DFT results

α-cristobalite SiO₂(101) slab bearing 4.9 single silanols (≡Si-OH) per square nanometer of surface, loss peak (mostly the O-H stretch of hydrogen-bonded OH bonded to Si; the higher in wavenumber of 2 such) in the infrared difference spectrum (after less before, reacting groups only, field normal to the surface, 20 cm-1 line width) of the step Hf-O-H* + ZrCl4 → Hf-O-ZrCl3* + HCl (earlier: HfCl4 binds at O-H and loses Cl as HCl, then H2O replaces the grafted group's Cl with OH, releasing HCl (three times)), 1.6 nm² cell / r2SCAN+rVV10 (remark: not checked against measurements; the product may have lower forms) / infrared intensity lost (per cell, as that of one line of the same height) 380 km/mol
H-saturated Si(100)-2×1 (two H per dimer, one on each Si), loss peak (mostly the Si-H stretch of SiH bonded to three Si) in the infrared difference spectrum (after less before, reacting groups only, field normal to the surface, 20 cm-1 line width) of the step Si-H* + BCl3 → Si-BCl2* + HCl, 1.2 nm² cell / r2SCAN+rVV10 (remark: not checked against measurements; this method's intensities are noisy on Si and Ge, and weak ones by twofold or more; the product may have lower forms) / infrared intensity lost (per cell, as that of one line of the same height) 17 km/mol
β-Si3N4(0001) with 6.0 NH2 and 6.0 NH per nm², loss peak (mostly the N-H stretch of hydrogen-bonded NH2 bonded to two Si) in the infrared difference spectrum (after less before, reacting groups only, field normal to the surface, 20 cm-1 line width) of the step N-MoF5* + NH3 → N-MoF4(NH2)* + HF (earlier: MoF6 binds at N-H and loses F as HF; one surface proton had also moved), 1.5 nm² cell / r2SCAN+rVV10 (remark: not checked against measurements; the product may have lower forms) / infrared intensity lost (per cell, as that of one line of the same height) 150 km/mol